With ωB97X-D3(BJ), we obtain for the gas-phase reaction between Al(CH3)2Cl and atomic F yielding Al(CH2)(CH3)Cl and HF by abstraction an entropy of the doublet transition state relative to the separated reactants at 298 K and 1 bar of -128.7 J/(mol K) and a ΔZPE‡ (doublet, relative to separated reactants) of -5.9 kJ mol⁻¹.